DFT results

We ran r²SCAN on BaCuFeSe3 [C2221] and found that its volume is 25 Å³ per atom. When AuICl [Ibam] is calculated with r²SCAN+rVV10, the volume is 30 Å³ per atom. When LaIr₂GaSn [P4/nmm] is calculated with PBE, the volume is 21 Å³ per atom. When Rh₄Pt₂Al₇ [R-3m] is calculated with r²SCAN, the volume is 14 Å³ per atom.